Calculated properties

r2SCAN+rVV10 run on phosphosilicate glass (PSG) with P:Si = 1:8 (Si32P4O74 model), reaction P-O + CH3OH → P-OCH3 + H-O of one molecule with one P-O bond, after reaction, site: 1.59 Å P–O bond selected for low product energy, P coordinated by 4 O, leaving O by 2 P, angle to the bond 132° (remark: the glass is a bond-switching model) finished: distance between the attacked P and the leaving O = 3.73 Å, internuclear distance r between the attacked phosphorus and the oxygen of the attacking molecule = 1.56 Å, O–H distance (O from the molecule, H the transferred atom) = 3.50 Å, internuclear distance r from the migrating H to the leaving-group O = 1.03 Å